DFT results

With r2SCAN meta-GGA, we obtain for RuAl (CsCl prototype), Σ5 (310)[001] symmetric tilt GB, Cl on Al site (substituting for Al 0.7 Å from the boundary plane, one solute atom per 0.84 nm²) (remark: not checked against measurements) a solute segregation energy, referenced to a substitutional site in bulk RuAl (negative values favour segregation) of -0.77 eV.